h-BN-like ZnS with 8.33% Cd substitution on the cation sublattice, layers constrained to be planar (no applied stress, one SQS realization with cell contents Zn44Cd4S48) was studied in HSE06 on r²SCAN+rVV10 geometries (remark: this method missed its lab check), where its theoretical band gap (counting any defect levels) equals 2.6 eV. Within PBEsol on HSE06 geometries, a Ge-on-Si substitution neighboring a Cu interstitial (Ge_{Si}–Cu_{i}) in alpha-quartz SiO2 in P3221, #154 (charge 0, spin 1/2, about C1 symmetry, nucleus: O with 2 Si at 1.65 to 1.66 Å and 1 Cu at 1.98 Å, 1.98 Å from the atom with the most spin) (remark: this charge is never the stable one) is found to have an isotropic ¹⁷O hyperfine constant A_iso of -23.9 MHz, an anisotropic ¹⁷O hyperfine coupling constant b (A∥ = a + 2b) of -3.24 MHz and a ∫(ρ↑ − ρ↓) dV over the atom's Voronoi cell of 0.024 electrons. gaseous Bi(OH)3 (name: trihydroxobismuth) was studied in G0W0@ωB97X-D3(BJ)//ωB97X-D3(BJ), where its electron binding energy of occupied level 1, numbered downward from the highest with degenerate levels taken together equals 10.7 eV. Within PBEsol on HSE06 geometries, a Ca-on-Ga substitution neighboring a F interstitial (Ca_{Ga}–F_{i}) in wurtzite GaN in P63mc, #186 (charge -1, spin 1/2, about C1 symmetry, nucleus: Ga with 4 N at 1.93 to 1.97 Å, 1.97 Å from the atom with the most spin) is found to have a ⁶⁹Ga quadrupole coupling constant of 16.6 MHz and a ∫(ρ↑ − ρ↓) dV over the atom's Voronoi cell of -0.004 electrons. the gas-phase dissociative ionization e⁻ + Ru(acac)2(cod) → Ru(acac)2⁺ + cod + 2 e⁻ (acac: acetylacetonato, cod: 1,5-cyclooctadiene) was studied in PBE0-D3(BJ)//ωB97X-D3(BJ) (remark: not checked against measurements; an electronic state is unsure), where its thermochemical threshold Eth(0 K) equals 8.43 eV. Within RPBE//rev-vdW-DF2, dissociation of adsorbed CH3N(CH3)CH2CH2NCH3 into CH3N(CH3)CH2CH2NCH2* and H* on Al-terminated Ni2Al3(10-11) (remark: the barrier may be too low, as DFT didn't follow the whole path) is found to have a reaction barrier measured from the adsorbed reactant of 1.06 eV. Within TASK, a Ga vacancy near the HfO2/GaAs(110) interface (interface 2 (lower GaAs (110) vs HfO2), 5.0 Å into GaAs, site with 4 As bonds) (remark: one site in one model; a metastable level in HSE06; the defect moves or rebonds away from this site; the same calculation in HSE06 missed its lab check) is found to have a (+1/0) charge transition level above the VBM of GaAs of 0.77 eV. A Na-on-Al substitution (NaAl) in cubic RhAl in Pm-3m, #221 was studied in r2SCAN meta-GGA (remark: not checked against measurements), where its defect formation energy of dissolved Na, chemical potentials fixed by bulk Na and bulk Al equals 2.31 eV. Within RPBE//r²SCAN+rVV10, the removal of one surface atom as GeCl(g) on Ge(111):H, one H on each top Ge atom, after substituting Cl for 0.8 H per nm² (surface unit cell of 1.25 nm²) (remark: not checked against measurements; an upper bound) is found to have an energy of removal at the most favourable site found, using surface ligands where any are needed of 3.47 eV. the gas-phase protolysis NiCp2 + CH3SH → Ni(CH3S)Cp + CpH was studied in ωB97X-D3(BJ), where its ΔS_act at 298 K and 1 bar (triplet PES, separated reactants as reference) equals -146.2 J/(mol K) and its zero-point correction to the triplet barrier height measured from the separated reactants equals -5.0 kJ mol⁻¹. A N-on-O substitution neighboring a Sc-on-Hf substitution (NO–ScHf) in HfZrO4 in Pc, #7 (polar orthorhombic phase, Hf and Zr in alternate (001) planes, charge +1, spin 1/2, on the O site with 2 Hf and 1 Zr at a mean 2.11 Å, about C1 symmetry, nucleus: O with 2 Hf at 2.12 to 2.29 Å and 2 Zr at 2.16 to 2.19 Å, 2.52 Å from the atom with the most spin) was studied in PBEsol on HSE06 geometries, where its isotropic ¹⁷O hyperfine constant A_iso equals -5.36 MHz, its anisotropic ¹⁷O hyperfine coupling constant b (A∥ = a + 2b) equals -3.25 MHz, its nuclear quadrupole coupling constant of ¹⁷O equals -1.44 MHz and its ∫(ρ↑ − ρ↓) dV over the atom's Voronoi cell equals 0.018 electrons. A Zn atom (with a share of the trapped electrons; neighbours O at 1.97, 2.08 and 2.19 Å; nearest metal Ga at 2.56 Å; 1.3 Å from the defect) at an O vacancy (charge 0; the missing O was bonded to 1 Ga and 2 Zn; nearest metals Zn at 1.3 Å, Ga at 1.6 Å, Ga at 2.8 Å, Zn at 2.9 Å and Zn at 3.4 Å) in amorphous In-Ga-Zn-O (In:Ga:Zn = 1:3:6) was studied in r2SCAN meta-GGA (remark: a learned potential made the glass), where its Δns in the atomic sphere relative to the same atom without the defect equals 0.06.